Computed values

MnRu2PtNi4 in P4/mmm
functional: mBEEF
remark: doubtful
total magnetic moment per atom: 0.12 Bohr magnetons per atom

Ag2 Cr3 Nb1 S8 in #166, FM configuration
functional: hybrid DFT (HSE06)
total magnetic moment per atom: 0.64 Bohr magnetons per atom

Fe1 Ni1 Pt6 in #123, (001) plane strained biaxially by +2%, remaining dimensions unchanged
functional: DFT (PBEsol)
total magnetic moment per atom: 0.62 Bohr magnetons per atom

Co1 Fe6 Ni5 in #10
functional: DFT (PBEsol)
total magnetic moment per atom: 1.65 Bohr magnetons per atom

Au1 O2 Sm1 in #166
functional: hybrid DFT (HSE06)
total magnetic moment per atom: 1.25 Bohr magnetons per atom

Ca1 O6 Pb2 Ru1 in #148, +4.5% uniaxial strain parallel to [1-100]
functional: DFT (LDA)
total magnetic moment per atom: 0.10 Bohr magnetons per atom

Co3 Ge2 Si1 in #164
functional: PBEsol+SOC
total magnetic moment per atom: 0.31 Bohr magnetons per atom

Cl6 Ge1 K1 V1 in #5, ↑↑↓↓
functional: SCAN0
total magnetic moment per atom: 0.00 Bohr magnetons per atom

V2MoTe6 in P-6m2
functional: MS-B86bl
total magnetic moment per atom: 0.22 Bohr magnetons per atom

BaRu2SnO6 in P4/mmm
functional: TASK
total magnetic moment per atom: 0.46 Bohr magnetons per atom

FeGe2 in I4/mcm, +4.5% shear strain between [110] and [001]
functional: AM05+SOC
total magnetic moment per atom: 0.36 Bohr magnetons per atom

Al3 Co4 Pt1 in #99
functional: hybrid DFT (HSE06)
total magnetic moment per atom: 0.78 Bohr magnetons per atom

Fe9 Se8 in #225
functional: DFT (r2SCAN)
remark: doubtful
total magnetic moment per atom: 1.17 Bohr magnetons per atom

Co2 Cr1 Ga1 O6 in #146
functional: HSE03
total magnetic moment per atom: 0.30 Bohr magnetons per atom

Au1 In2 Ni5 in #139
functional: DFT (r2SCAN)
total magnetic moment per atom: 0.10 Bohr magnetons per atom

Cl5 Mo1 O1 Rb2 in #107, +2% (110) biaxial strain
functional: PBEsol+U+SOC
total magnetic moment per atom: 0.11 Bohr magnetons per atom